## tetragonal ZrHf3C4 in P4/mmm
r²SCAN results
lattice constant a: 3.294 Å
lattice constant c: 9.315 Å
density: 11.08 g/cm³
mean distance to the nearest neighbour: 2.318 Å

## rhombohedral NbLu2LiO6 in R3
GGA-PBEsol results
shear modulus (Hill average): 53.92 GPa
Young's modulus (Hill average): 129.5 GPa
elastic constant C11: 209.2 GPa
elastic constant C12: 88.22 GPa
elastic constant C13: 23.69 GPa